With r2SCAN+SOC, we obtain for tetragonal Cd1 Pb2 Sn1 Te4 (space group P4mm) (-2.4% equibiaxial strain in (110)) a theoretical electronic band gap of 0.0 eV.